Simulation summary

SF$_{4}$ adsorbed on the clean m-ZrO$_{2}$($\bar{1}$11) surface, coverage 0.75 per nm², intact; r2SCAN+rVV10 (remark: at best metastable, as a reacted form is lower in r2SCAN+rVV10); shortest F-Zr bond length between adsorbate and surface 2.19 Å; largest change in sulfur-fluorine bond length on adsorption 0.268 Å